Calculated properties

| Compound | Space group | Case | Functional | Remark | Result |
|---|---|---|---|---|---|
| Ti5Si3 | #193 | Ag impurity, element-rich limits at μ_i = μ_i(pure element) or where a vacancy formation energy reaches zero, other compounds neglected | RPBE on r2SCAN geometries | the same calculation in r2SCAN missed its lab check | Ti-rich equilibrium activation enthalpy of diffusion via V_Ti, with its most stable site as the zero of energy 5.96 eV; equilibrium E_a for Ti-vacancy-assisted diffusion from the ground-state site, Si-rich 3.79 eV |
| TiN | #225 | Na impurity, element-rich limits at μ_i = μ_i(pure element) or where a vacancy formation energy reaches zero, other compounds neglected | optB86b-vdW on r2SCAN geometries | the same calculation in r2SCAN missed its lab check | Ti-rich equilibrium activation enthalpy of diffusion via V_Ti, with its most stable site as the zero of energy 6.34 eV; equilibrium E_a for Ti-vacancy-assisted diffusion from the ground-state site, N-rich 3.83 eV |